1. Rb₂Zn₃O₄ [C2/c, No. 15], neutral interstitial Zn (Znᵢ), 36-atom simulation cell, with respect to the elemental phases: r²SCAN formation enthalpy 3.0 eV
2. Sc₂AgSi₂ [P4/mbm, No. 127], neutral Sc-on-Ag antisite defect (ScAg), 30-atom simulation cell, with respect to the elemental phases: r2SCAN+SOC (remark: doubtful: it includes the strain energy of another functional's geometry) formation enthalpy -0.4 eV
3. TiPdNiSn [F-43m], neutral Ni-on-Pd antisite, 32-atom cell, from the pure elements: MS2 (remark: doubtful: it includes the strain energy of another functional's geometry) formation enthalpy 0.4 eV
4. TaW₆Mo [Cmmm, No. 65], neutral vacancy on the Mo sublattice (VMo), 32-atom simulation cell, with respect to the elemental phases: HSE (remark: doubtful: it includes the strain energy of another functional's geometry) formation enthalpy 5.0 eV